Simulation summary

Crystal & Symmetry & Functional & Result \\
\hline
MgRb$_{2}$Br$_{4}$ & P2$_{1}$/m, No. 11 & r2SCAN+rVV10 & mean Bader atomic volume of rubidium 29.2 Å3; mean Bader atomic volume of magnesium 6.2 Å3; mean Bader atomic volume of bromine 45.3 Å3 \\
C10H16N6O6 & P21/c & r2SCAN+rVV10 & mean Bader atomic volume of carbon 9.0 Å3; mean Bader atomic volume of hydrogen 5.1 Å3; mean Bader atomic volume of oxygen 16.0 Å3; mean Bader atomic volume of nitrogen 10.0 Å3 \\